DFT results

| formula | space group | system | functional | remark | result |
|---|---|---|---|---|---|
| LiAg2Al | Pm-3m | - | r2SCAN meta-GGA | doubtful | density of states within about 0.4 eV of the Fermi level 0.283 states/eV per atom; energy relative to the Fm-3m order 68.31 meV/atom |
| YInTe2Cl2 | - | isolated sheet | DFT (PBE) | - | lattice constant a 7.910 Å; lattice constant b 8.079 Å; mean distance to the nearest neighbour 2.683 Å; height between the outermost atoms 3.536 Å; shortest distance from Y to its first shell of neighbours 2.663 Å; longest distance from Y to its first shell of neighbours 3.170 Å |
| ordered PbS0.5Se0.5 | R-3m | - | DFT (PBEsol) | - | volume 27 Å³/atom |
| ordered Sb2Se1.5Te1.5 | Pmn21 | ε_biax = -1% in the (010) plane | PBE+D3(BJ) | - | volume 29 Å³/atom |
| Ba2HfRuO6 | Fm-3m | uniaxial strain ∥ [001]: +0.75% | r2SCAN meta-GGA | - | density of states within about 0.2 eV of the Fermi level 0.289 states/eV per atom; spin polarisation near the Fermi level -100 %; largest spin moment on one atom 1.431 μB; energy relative to the unstrained cell 0.639 meV/atom; uniaxial stress, positive in tension 2.146 GPa |
| AuAgIn | P63/mmc | - | DFT (PBEsol) | - | density 12.61 g/cm³; mean distance to the nearest neighbour 2.771 Å; lattice constant a 4.736 Å; lattice constant c 5.689 Å; mean distance from the Ag site to its 11 nearest neighbours 2.944 Å |
| BaAl2HfO6 | P4/mmm | - | DFT (PBE) | - | elastic constant C13 104.0 GPa; elastic constant C33 316.7 GPa; elastic constant C44 134.1 GPa; Poisson's ratio (Hill average) 0.239; longitudinal speed of sound in a polycrystal 6.894 km/s; transverse speed of sound in a polycrystal 4.037 km/s |
| orthorhombic PdS2 | - | - | optB88-vdW | - | density of states within about 0.4 eV of the Fermi level 0.221 states/eV per atom |
| Ba3HfSn2O9 | P4/mmm | -3% biaxial strain in the (001) plane | r2SCAN meta-GGA | - | strain normal to the (001) plane 1.947 % |
| ScTiN2 | P4/mmm | at 5 GPa | PET-OMat-S (machine-learned potential) | - | volume 10 Å³/atom |
| Fe9Ni3O16 | Pmm2 | - | PBE+U | - | volume 11 Å³/atom |
| MgGeN2 | P3m1 | ε_biax = +3% in the (0001) plane | DFT (PBEsol) | - | volume 13 Å³/atom |